{"compound": "AlN(0001), with three F for every four top Al atoms, after replacing 4.0 N per nm² by 3 F each", "system": "1.00 nm² supercell", "method": "r2SCAN+rVV10", "remark": "a rebuilt layer, which a real surface needn't reach; from a provisional projection; the polar slab has an unscreened field", "average ICOHP of the F-Al bonds for added F coordinated to 2 Al [eV]": -4.79, "ICOBI-derived mean bond order of F–Al bonds formed by added F having 2 Al in the first coordination shell": 0.36}